{"formula": "cubic HgTe(110) slab", "sg": "F-43m", "case": "11.8 Å film", "xc": "PBE", "E_surf [J/m^2]": 0.13}